First-principles data

Task: estimate the r2SCAN+D4 result for ordered Bi<sub>2</sub>Se<sub>1.5</sub>S<sub>1.5</sub> (R3m, no. 160).
Answer: in-plane strain for the best simple symmetry-conserving match to the (0001) surface of hexagonal BN 6.08 %